crystal  symmetry  method  result
Y₃Fe₇Cu₂  R3̄m  r2SCAN  Y 4d contribution to N(EF) in states per eV per Y atom 0.62; Fe 3d contribution to N(EF) in states per eV per Fe atom 0.64; Cu 3d contribution to N(EF) in states per eV per Cu atom 0.17
MgIn2Ge  P4/mmm  r2SCAN  average QTAIM atomic volume of Mg 7.5 Å^3; average QTAIM atomic volume of In 26.5 Å^3; average QTAIM atomic volume of Ge 28.6 Å^3